- orthorhombic AsBeGeP (110) surface in I2₁2₁2₁, no. 24, P termination above BeGe, from the bulk band edges: HSE06 hybrid DFT electron affinity χ 4.15 eV